Computed values

compound, case, method, remark, result
nitrided SiO2 on 4H-SiC(11-20), "Si atom (bonded to 1 H at 1.48 Å, 1 N at 1.77 Å and 2 C at 1.91 to 1.92 Å; 3.4 Å from the defect's centre; 0.7 Å into the 4H-SiC from the interface) at interstitial H (charge +1; at the interface) in a stack", PBEsol ΔSCF on HSE06 geometries, atoms' shifts narrowly missed their lab check; one small model of the interface; the frozen core made Si's shifts 12% too large in test molecules, "ΔBE(Si 2p) vs. the interior average of defect-free 4H-SiC 0.89 eV; Si 2p ΔBE (initial-state part, ref. mean BE inside 4H-SiC without the defect) 0.59 eV; Si 2p CLS, final-state part (ref. mean line inside defect-free 4H-SiC) 0.30 eV"
1.5% biaxially compressed SiO2/Si(001), Si atom (bonded to 4 O at 1.53 to 1.68 Å; 1.5 Å from the defect's centre; 4.0 Å into the amorphous SiO2 from the interface) at an O dangling bond (backed by one Si) (charge -1; 5.4 Å into the amorphous SiO2 from the interface) in a stack, PBEsol ΔSCF on HSE06 geometries, atoms' shifts narrowly missed their lab check; one small model of the interface; the frozen core made Si's shifts 12% too large in test molecules, Si 2p chemical shift relative to the same atom in the absence of the defect -2.61 eV; initial-state term of ΔE_B(Si 2p) relative to the same atom in the defect-free model -2.52 eV; final-state component of the Si 2p CLS vs. the same atom in the defect-free cell -0.09 eV